First-principles data

According to HSE, an O vacancy near the interface of GeO2 on Ge(001) (4.8 Å into the amorphous GeO2 from interface 1, at a site bonded to 2 Ge) (remark: one site in one model; one charge is only metastable; this method missed its lab check) has a (0/-1) charge transition level above the VBM of amorphous GeO2 of 4.70 eV and an E_C − E_t (0/-1, a-GeO2) of 0.48 eV.